## alpha-quartz SiO2, substitutional S impurity at the O site complexed with a substitutional Zr impurity at the Si site, charge -1, spin 1/2, about C1 symmetry, nucleus: O with 2 Si at 1.60 to 1.63 Å, 3.64 Å from the atom with the most spin
r2SCAN on HSE06 geometries results
remark: in a test radical the isotropic part was over 25% off the all-electron value
isotropic hyperfine parameter a for ¹⁷O: -36.3 MHz
axial component of the ¹⁷O hyperfine tensor, (A∥ − A_iso)/2: -1.64 MHz

## OH-bearing amorphous HfO2 with 6.7 OH per nm², recoil ejection of OH from the surface, kick along the outward normal to the group OH as a whole, which has 2 O-Hf bonds to the surface and whose O lies 1.41 Å below the highest atom, 1.19 nm² cell at 0 K, one trajectory after a recoil of 8.147 eV
r2SCAN molecular dynamics results
remark: a learned potential made the glass
surface-normal KE of OH at 59.66 fs: 1.51 eV
surface-normal KE of OH at 71.66 fs: 1.41 eV
surface-normal KE of OH at 83.66 fs: 1.30 eV